SnGeO2 (P4/nmm, tetragonal), +4.5% equibiaxial strain in (001) / HSE06@PBE / computed lowest direct bandgap 2.506 eV